First-principles data

[DFT (r2SCAN)] BaZnGe in P6₃/mmc, +0.8% biaxial strain in the (0001) plane: computed band gap = 0.0 eV
[r²SCAN-L] ScCu₂ in P6/mmm: enthalpy of formation = -0.2 eV per atom